DFT results

substrate-free Hf0.5Zr0.5O2 film with a thickness of 12 cation layers, cut parallel to the (001) plane of the polar Pca21 crystal, polar axis c, Hf and Zr in alternate planes, with 1 × (F⁻ added on the positive face and O replaced by F on the negative face) per 26 Å² cell
functional: r²SCAN+rVV10
remark: not checked against measurements
ECoN in cation layer 7 (numbered from the positive face of the polarization): 6.8
ECoN in cation layer 8 (numbered from the positive face of the polarization): 6.8
ECoN in cation layer 9 (numbered from the positive face of the polarization): 6.8
ECoN in cation layer 10 (numbered from the positive face of the polarization): 6.8
ECoN in cation layer 11 (numbered from the positive face of the polarization): 6.7
ECoN in cation layer 12 (numbered from the positive face of the polarization): 5.8

substrate-free HfO2 film with a thickness of 8 cation layers, cut parallel to the (111) plane of the polar Pca21 crystal, polar axis c, with 4 × (O replaced by 2 F) on each face per 45 Å² cell
functional: r²SCAN+rVV10
remark: not checked against measurements
ECoN in cation layer 7 (numbered from the positive face of the polarization): 6.8
ECoN in cation layer 8 (numbered from the positive face of the polarization): 6.3

substrate-free ZrO2 film with a thickness of 8 cation layers, cut parallel to the (101) plane of the polar Pca21 crystal, polar axis c, with 3 × (O replaced by NH) on each face per 37 Å² cell, faces named by its polarization as cut
functional: r²SCAN+rVV10
remark: not checked against measurements; the film left that phase as it relaxed, and what it became depends on the search
ECoN in cation layer 7 (numbered from the positive face of the polarization): 6.1
ECoN in cation layer 8 (numbered from the positive face of the polarization): 5.4